Simulation summary

According to GLLB-SC, AlAuCl4 (space group C2/m) (at p = 1 GPa) has a mean electron effective mass of 0.58 m_e.
At the r2SCAN+D3(BJ) level, BiKO2 (space group R-3m) shows a mean electron effective mass of 0.36 m_e.
At the DFT-LDA level, Cl3Mn (space group R3) (remark: doubtful: the gap is so narrow that the bands may be inverted) shows a mean electron effective mass of 1.66 m_e.
According to DFT-LDA, KCoO2 (space group Cmme) (remark: doubtful: the gap is so narrow that the bands may be inverted) has a mean electron effective mass of 2.87 m_e.
At the GGA-PBEsol level, Tl2MgZnH6 (space group Fm-3m) (+0.8% biaxial strain in the (110) plane) shows a mean electron effective mass of 0.25 m_e.
According to rev-vdW-DF2, Bi3GeSbTe7 (space group P3m1) (+1.2% [11-20] uniaxial strain) (remark: doubtful: the gap is so narrow that the bands may be inverted) has a mean electron effective mass of 0.10 m_e.
At the GGA-PBEsol level, GeO6Si2 (space group C2) shows a mean electron effective mass of 0.54 m_e.
According to mBJ, GaO7ScSi2 (space group C2) has a mean electron effective mass of 2.32 m_e.
At the r²SCAN level, ordered HfGe0.5Si0.5O4 (space group I-4m2) shows a mean electron effective mass of 0.59 m_e.
According to LAK, GeO3Sn (space group Amm2) has a mean electron effective mass of 0.35 m_e.
According to GGA-PBEsol, Br2LaN2Nb (space group Pmm2) has a mean electron effective mass of 0.61 m_e.
According to GGA-PBEsol, H2INaO2 (space group Cmcm) (fixed NaIO2F2 cell) has a mean electron effective mass of 0.71 m_e.
According to GGA-PBE, ordered Hg0.25Zn0.75S (space group Cm) has a mean electron effective mass of 0.13 m_e.
At the GGA-PBEsol level, ordered ZnS0.5Te0.5 (space group P-4m2) (-2.25% equibiaxial strain in (110)) shows a mean electron effective mass of 0.13 m_e.
According to vdW-DF2, La2LiO6Ru (space group P21/c) (-1.5% equibiaxial strain in (010)) has a mean electron effective mass of 1.54 m_e.
At the GGA-PBEsol level, ordered AgTa0.5Nb0.5O3 (space group R3) shows a mean electron effective mass of 0.67 m_e.